DFT results

At the r2SCAN level, substitutional N_O in an a-HfO₂/a-SiO₂ stack between TiN(001) electrodes with an O excess of 1.7 nm⁻² (5.0 Å from the electrode's outer plane at interface 1 (with the amorphous HfO2), in the amorphous HfO2, at a site bonded to 4 Hf, 8.6×10¹³ per cm²) (remark: one site in one model) shows a defect charge state with EF aligned to the electrode Fermi level of -1 e, a ΔN_Bader of the electrode due to the defect (positive for electrons gained) of -0.43, a Bader charge on N of -1.77 e and a d(N–Hf), shortest bond of the N atom of 2.170 Å.

According to r2SCAN, La_Al in an amorphous-Al₂O₃ stack between TiN(001) electrodes carrying 5.2×10¹⁴ additional O per cm² (N = 8.6×10¹³ cm⁻², a-Al₂O₃ site coordinated to 6 O, 6.3 Å from the electrode's outermost plane at interface 1) (remark: one site in one model) has a defect charge state with EF aligned to the electrode Fermi level of 0.00 e, a ΔN_Bader of the electrode due to the defect (positive for electrons gained) of 0.09, a Bader charge on La of 2.09 e and a d(La–O), shortest bond of the La atom of 2.220 Å.

At the HSE06 level, La_Si in an amorphous-SiO₂ stack between TaN(001) electrodes carrying 4.0×10¹⁴ additional O per cm² (N = 8.0×10¹³ cm⁻², a-SiO₂ site coordinated to 4 O, 9.6 Å from the electrode's outermost plane at interface 1) (remark: one site in one model; the defect moves or rebonds away from this site) shows a defect charge state with EF aligned to the electrode Fermi level of -1 e, a ΔN_Bader of the electrode due to the defect (positive for electrons gained) of -0.43, a d(La–O), shortest bond of the La atom of 2.150 Å and a Bader charge on La of 2.27 e.